DFT results

[HISS] F_O defect in a-In-Ga-Zn-O with a cation ratio of In:Ga:Zn = 2:2:1, site: O, original coordination: 3 In (2.05, 2.13, 2.16 Å), Fermi level: CBM, reference states: ½F₂ and ½O₂ (remark: a learned potential made the glass; not checked against measurements; one site in one model; includes a lasting rearrangement of the glass): defect formation energy, q = -1 = -0.63 eV
[PBEsol (partly with r2SCAN force constants) + T-matrix and Boltzmann transport] baddeleyite-type HfO₂, arsenic on the oxygen site (As(O)), threefold-coordinated O site, charge state +5, As relaxed off-site into an interstitial–vacancy-like configuration, free-carrier scattering neglected, defect concentration 1×10²⁰ cm⁻³, directionally averaged (remark: the same calculation in r2SCAN missed its lab check on dopants that give free carriers; the defect's scattering is probably a little low; the host's anharmonic force constants fit less well than usual): lattice thermal conductivity κL at 300 K including only the force-constant perturbation of the defect = 8.46 W m-1 K-1
[optB88-vdW//rev-vdW-DF2] atomic I adsorbed on Ru(0001) precovered with 3.1 Me-amd per nm², 1.59 nm² cell, Me-amd: N,N'-dimethylacetamidinate (remark: the same calculation in rev-vdW-DF2 missed its lab check on clean surfaces): adsorption energy (negative values indicate binding) = -3.12 eV
[transition-state theory with Eckart tunneling on PW6B95-D3(BJ)//ωB97X-D3(BJ)] ligand-exchange pathway from BBr(CH₃)₂ + Al(CH₃)₃ to B(CH₃)₃ + Al(CH₃)₂Br in the gas phase (remark: not checked against measurements; overstated, as the saddle lies below the reactants): log10(k∞/cm³ molecule⁻¹ s⁻¹) at 100 °C = -12.9, log10(k∞/cm³ molecule⁻¹ s⁻¹) at 200 °C = -13.4, log10(k∞/cm³ molecule⁻¹ s⁻¹) at 300 °C = -13.6, log10(k∞/cm³ molecule⁻¹ s⁻¹) at 400 °C = -13.8
[rev-vdW-DF2//r2SCAN+rVV10] α-AlF₃(011̄2) at the hexacoordinated surface site, reaction Al(acnac)3* → Al vacancy + Al(acnac)3(g) (acnac = 4-iminopent-2-en-2-olate) at a top Al atom (originally bonded to 6 F), A = 1.92 nm² per surface cell (remark: not checked against measurements; a state may be metastable; crowded by its periodic images): energy to desorb the etch product = 3.32 eV
[LDA] polar orthorhombic (Pca21) Hf0.25Zr0.75O2 with Sc on 12.5% of the cation sites and compensating vacancies on 3.12% of the O sites, stress-free, one quasi-random Zr21Hf7Sc4O62 cell, single domain, axis 1 the long one and 3 along the polarization as counted from fluorite (remark: not checked against measurements; the polar phase is strongly distorted; functionals disagree widely): piezoelectric coefficient d33 = -0.1 pm/V, film piezoelectric modulus d33,f under substrate clamping, along c = 0.08 pm/V
[r2SCAN] TiTaN₂ in I4₁/amd, oxygen at an interstitial site (Oᵢ), lowest-energy site, O coordinated by 2 Ti, 2 Ta and 4 N (remark: the real crystal is probably full of vacancies, unlike this ideal one): shortest O-Ti interatomic distance = 1.92 Å, shortest O-Ta interatomic distance = 2.00 Å, shortest O-N interatomic distance = 2.18 Å, separation of the oxygen atom from the closest ideal O-neighboring nitrogen lattice site = 1.71 Å
[RPBE//r2SCAN+rVV10] β-Si₃N₄(0001) (NH₂: 6.0 nm⁻², NH: 6.0 nm⁻²), etch step (*N)2SiF2 + HCl(g) + NH3(g) → (*N)SiClF2 + *NH + NH3(g) (HCl breaking the Si-N back bond, with NH3 as the proton's relay; once the site has reacted with 1 HF; the site also has a dative bond to *NH2), 1.50 nm² slab model (remark: r2SCAN+rVV10 missed its lab check on barriers; a higher saddle may lie on the way; other bonds change too; the saddle covers only a later part of the step; the saddle covers only part of the step): reverse activation barrier with respect to the adsorbed final state = 2.66 eV